{"formula": "a-InGaZnO₄ (low density, 5.24 g/cc)", "case": "Ga atom (bonded to 5 O; 2.90 Å from the defect) at an O vacancy holding two H (charge +2; as one H on metal and a hydroxyl; the missing O was bonded to 2 In and 2 Zn; nearest metals In at 2.0 Å, In at 2.2 Å, Zn at 2.2 Å, Zn at 2.3 Å and Ga at 3.4 Å)", "xc": "r2SCAN meta-GGA", "remark": "such values missed their lab check; a learned potential made the glass", "⁷¹Ga quadrupole coupling C_Q (eQV_zz/h) [MHz]": -17.3, "quadrupolar asymmetry parameter η_Q": 0.58}
{"formula": "a-In–Ga–Zn–O with cation ratio In:Ga:Zn = 1:3:2", "case": "Ga atom (bonded to 4 O at 1.81 to 1.90 Å) (the lower in coupling of 2 such), defect-free, quenched sample 2", "xc": "r2SCAN meta-GGA", "remark": "such values missed their lab check; a learned potential made the glass", "⁷¹Ga quadrupole coupling C_Q (eQV_zz/h) [MHz]": -10.9, "quadrupolar asymmetry parameter η_Q": 0.82}
{"formula": "a-In–Ga–Zn–O with cation ratio In:Ga:Zn = 1:2:1", "case": "Ga atom (with a share of the trapped electrons; neighbours O at 1.86, 1.99, 2.03 and 2.07 Å; nearest metal Ga at 2.61 Å; 1.84 Å from the defect) at an O vacancy (charge 0; the missing O was bonded to 3 Ga; nearest metals Ga at 1.6 Å, Ga at 1.8 Å, Ga at 2.4 Å, Zn at 2.7 Å and Ga at 3.5 Å)", "xc": "r2SCAN meta-GGA", "remark": "such values missed their lab check; a learned potential made the glass", "⁷¹Ga quadrupole coupling C_Q (eQV_zz/h) [MHz]": 19.8, "quadrupolar asymmetry parameter η_Q": 0.82}
{"formula": "amorphous Ga₂O₃ (a-Ga₂O₃)", "case": "Ga atom (bonded to 5 O at 1.88 to 2.05 Å) (the higher in coupling of 2 such), defect-free, quenched sample 3", "xc": "r2SCAN meta-GGA", "remark": "such values missed their lab check; a learned potential made the glass", "⁷¹Ga quadrupole coupling C_Q (eQV_zz/h) [MHz]": 8.5, "quadrupolar asymmetry parameter η_Q": 0.63}
{"formula": "amorphous In-Ga-Zn oxide (In:Ga:Zn = 1:3:6)", "case": "Ga atom (bonded to 5 O at 1.80 to 2.34 Å), defect-free, quenched sample 1", "xc": "LAK on r2SCAN geometries", "remark": "such values missed their lab check; a learned potential made the glass", "⁷¹Ga quadrupole coupling C_Q (eQV_zz/h) [MHz]": 23.8}
{"formula": "amorphous indium gallium oxide with an atomic In:Ga ratio of 1:5", "case": "Ga atom (neighbours O at 1.82, 1.83, 1.85 and 1.92 Å; nearest metal Ga at 2.80 Å; 2.62 Å from the defect) at interstitial H (charge +1; as a hydroxyl; nearest metals Ga at 2.4 Å, Ga at 2.6 Å, In at 2.7 Å, Ga at 2.9 Å and Ga at 3.6 Å)", "xc": "r2SCAN meta-GGA", "remark": "such values missed their lab check; a learned potential made the glass", "⁷¹Ga quadrupole coupling C_Q (eQV_zz/h) [MHz]": 20.1, "quadrupolar asymmetry parameter η_Q": 0.42}
{"formula": "a-In–Ga–Zn–O with cation ratio In:Ga:Zn = 2:1:1", "case": "Ga atom (bonded to 4 O; 2.91 Å from the defect) at an O vacancy (charge 0; the missing O was bonded to 1 In, 1 Ga and 1 Zn; nearest metals Zn at 1.5 Å, Ga at 1.7 Å, In at 2.1 Å, Ga at 2.9 Å and Zn at 3.5 Å)", "xc": "r2SCAN meta-GGA", "remark": "such values missed their lab check; a learned potential made the glass", "⁷¹Ga quadrupole coupling C_Q (eQV_zz/h) [MHz]": 23.9, "quadrupolar asymmetry parameter η_Q": 0.68}
{"formula": "amorphous gallium zinc oxide with an atomic Ga:Zn ratio of 1:1", "case": "Ga atom (bonded to 3 O; to 4 O without the defect; 1.84 Å from the defect) at an O vacancy (charge 0; the missing O was bonded to 2 Ga and 2 Zn; nearest metals Zn at 1.7 Å, Ga at 1.8 Å, Ga at 1.8 Å, Zn at 2.6 Å and Zn at 3.1 Å)", "xc": "HSE06 on r2SCAN geometries", "remark": "such values missed their lab check; a learned potential made the glass", "⁷¹Ga quadrupole coupling C_Q (eQV_zz/h) [MHz]": 30.6}
{"formula": "a-In–Ga–Zn–O with cation ratio In:Ga:Zn = 3:1:1", "case": "Ga atom (bonded to 4 O; 3.21 Å from the defect) at an O vacancy (charge 0; the missing O was bonded to 2 In and 2 Zn; nearest metals In at 1.7 Å, Zn at 2.1 Å, In at 2.2 Å, Zn at 2.6 Å and Ga at 3.2 Å)", "xc": "HSE06 on r2SCAN geometries", "remark": "such values missed their lab check; a learned potential made the glass; the sign means little, as η is near 1", "⁷¹Ga quadrupole coupling C_Q (eQV_zz/h) [MHz]": 10.0}
{"formula": "amorphous In-Ga-Zn oxide (In:Ga:Zn = 1:1:2)", "case": "Ga atom (bonded to 4 O; to 5 O without the defect; 3.62 Å from the defect) at interstitial H (charge +1; as a hydroxyl; nearest metals Ga at 2.3 Å, Zn at 2.4 Å, Ga at 2.7 Å, Zn at 2.9 Å and Ga at 3.6 Å)", "xc": "HSE06 on r2SCAN geometries", "remark": "such values missed their lab check; a learned potential made the glass", "⁷¹Ga quadrupole coupling C_Q (eQV_zz/h) [MHz]": -14.0}
{"formula": "amorphous gallium zinc oxide with an atomic Ga:Zn ratio of 5:1", "case": "Ga atom (neighbours O at 1.83, 1.86 and 1.88 Å; H at 1.57 Å; nearest metal Zn at 2.96 Å; 1.57 Å from the defect) at an O vacancy holding two H (charge +2; as one H on metal and a hydroxyl; the missing O was bonded to 2 Ga and 2 Zn; nearest metals Ga at 1.8 Å, Zn at 2.2 Å, Ga at 2.3 Å, Zn at 2.5 Å and Ga at 3.2 Å)", "xc": "HSE06 on r2SCAN geometries", "remark": "such values missed their lab check; a learned potential made the glass", "⁷¹Ga quadrupole coupling C_Q (eQV_zz/h) [MHz]": 21.9, "quadrupolar asymmetry parameter η_Q": 0.81}